Simulation summary

DD-PBE0 on HSE06 geometries predicts that a substitutional Pd impurity at the Zn site in ZnO (zinc(II) oxide) (charge -1, spin 1/2, about Cs symmetry, nucleus: Zn with 4 O at 1.97 to 1.98 Å, 5.05 Å from the atom with the most spin) has an eQV_zz/h (⁶⁷Zn) of 1.26 MHz and a Voronoi spin population of the atom of 0.002 electrons. DD-PBE0 on HSE06 geometries gives a substitutional N impurity at the O site complexed with a substitutional N impurity at the O site in monoclinic InGaZnO<sub>4</sub> (IGZO) (P2/m) (Ga and Zn ordered in rows, charge -1, spin 1/2, on the O site with 2 Ga and 2 Zn at a mean 2.03 Å and the O site with 2 Ga and 2 Zn at a mean 2.03 Å, about C1 symmetry, nucleus: Zn with 1 N at 1.98 Å and 3 O at 1.98 to 2.01 Å, 1.98 Å from the atom with the most spin) an eQV_zz/h (⁶⁷Zn) of -13.5 MHz and a Voronoi spin population of the atom of 0.004 electrons. DD-PBE0 on HSE06 geometries predicts that a substitutional Zn impurity at the In site complexed with a substitutional Mg impurity at the In site in cubic indium(III) oxide (charge -1, spin 1/2, on the In site with 6 O at a mean 2.18 Å and the In site with 6 O at a mean 2.19 Å, about C1 symmetry, nucleus: Zn with 5 O at 2.01 to 2.24 Å, part of the defect, 2.67 Å from the atom with the most spin) (remark: this charge is never the stable one) has an eQV_zz/h (⁶⁷Zn) of 17.3 MHz and a Voronoi spin population of the atom of 0.002 electrons. PBEsol on HSE06 geometries predicts that a substitutional Zn impurity at the Al site complexed with a substitutional F impurity at the O site in corundum (aluminum oxide) (charge -1, spin 1/2, about C1 symmetry, nucleus: Zn with 3 O at 1.93 to 2.24 Å and 1 F at 2.06 Å, part of the defect and with the most spin) (remark: this charge is never the stable one) has an eQV_zz/h (⁶⁷Zn) of 21.0 MHz and a Voronoi spin population of the atom of 0.204 electrons.